Within WC, alpha-Sn in Fd-3m (-0.8% uniaxial strain along [001]) is found to have a mean density of states in a window of roughly ±0.2 eV centred on E_F of 0.080 states/eV per atom.

Within HSE, gallium monoxide in #44 (+1% uniaxial deformation along [010]) is found to have a calculated minimum direct band gap of 2.815 eV.

CdPSeTe2 in #12 was studied in TASK, where its orientationally averaged effective hole mass (harmonic average) equals 0.640 m₀.

Within DFT-LDA, BaZnAl3 in #119 is found to have a ΔH_f of -0.27 eV atom⁻¹.

Within r²SCAN, B3PAsSb in #44 is found to have a ΔH_f of 0.01 eV atom⁻¹.

Zn4Se2STe in Cm was studied in N12, where its V/N equals 23.0 Å³ per atom.

moganite (silicon dioxide) in #15 (ε_biax = +3% in the (100) plane) was studied in non-SCC DFTB (tight binding) (remark: doubtful), where its strain-induced change in total energy equals 2.516 meV/atom and its average in-plane stress (tensile positive) equals 1.228 GPa.

Within r²SCAN+D3(BJ), Ga3Al3TeSe2S3 in #157 (+2% biaxial strain in (0001), no Poisson relaxation) (remark: without LO-TO splitting) is found to have a highest phonon wavenumber at q = 0 (without LO–TO splitting) of 412 cm^-1.